DFT results

Crystal & Symmetry & Case & Functional & Calculated minimum direct energy gap [eV] \\
\hline
Sr$_{2}$PbSnO$_{6}$ & P2$_{1}$/c & at p = 12 GPa & HSE12 & 3.358 \\
Mg3Zn3S2Se4 & Cm & on the lattice of Cd3Zn3S2Se4 & HSE12s & 2.948 \\